DFT results

monoclinic Eu2LuNbO6 (#14) / r²SCAN+U / Néel point 5.7 K / magnetic transition temperature from mean-field theory (MFT) 6.7 K / Curie-Weiss temperature θCW 1.1 K / fastest spin-wave speed 0.16 km s⁻¹
triclinic Ti3AtCl7 (#1) / r²SCAN+U+rVV10 / heat of formation -1.7 eV/atom
ScFe2Al10 (Cmcm) / DFT-r2SCAN / mean net atomic charge of Fe from Bader analysis -4.99 e / mean net atomic charge of Al from Bader analysis 0.85 e
zircon-type CaCrO4 (100) with a rhombohedral GeSb2Te4 (0001) overlayer / r²SCAN+rVV10 with HSE06 band edges (remark: this method missed its lab check) / conduction band step from CaCrO4 to GeSb2Te4 -0.03 eV